* Mg-substituted perovskite SrTiO3 (1 Mg on Sr sites per 8 formula units), stress-free, space group Amm2, pseudocubic axes a ≤ b ≤ c: LDA (remark: the same calculation in PBEsol on the r2SCAN+rVV10 structure missed its lab check) electronic contribution to the permittivity along a 6.12, b-axis optical permittivity 5.81, high-frequency dielectric constant along c 5.81
* TS3 (Ga(OH)2(H2O)-AsH2 + H3PO4, Ga–As cleavage path, GaAs cluster model, aq.), 2 further explicit waters, etchant at 1 mol/L, a path on which the metal first binds the new group; at this point: Ga-As breaks: B3LYP-D4/C-PCM Ga–As distance to the leaving group 3.166 Å, magnitude of the imaginary vibrational frequency 56 cm^-1
* MoO(CH2CHCH2)/Mo(111): rev-vdW-DF2 net QTAIM charge on the adsorbate -1.30 e, adsorption-induced work function shift Δφ for a surface area of 1.2 nm² per adsorbate -0.29 eV, upper end of the adsorbate's harmonic vibrational spectrum 3052 cm^-1
* amorphous In-Ga-Zn oxide (In:Ga:Zn = 1:3:6), O atom (bonded to 1 Ga and 3 Zn; 3.59 Å from the defect) at an O vacancy (charge 0; the missing O was bonded to 1 In and 2 Zn; nearest metals Zn at 1.6 Å, Zn at 1.7 Å, In at 1.9 Å, Zn at 3.0 Å and Zn at 3.0 Å): LAK on r2SCAN geometries (remark: such values missed their lab check; a learned potential made the glass) ¹⁷O NMR quadrupolar coupling parameter C_Q -1.95 MHz